Calculated properties

Calculations on hcp Ir with MEAM (force field) (remark: without LO-TO splitting) yield a highest-frequency Γ mode without LO–TO splitting of 275 cm-1.
Calculations on Mo3 S3 Se5 W1 (space group P3m1, No. 156) (+1.6% equibiaxial strain in (0001)) with PBE+D3(BJ) yield an electron effective mass m* of 0.73 m_e.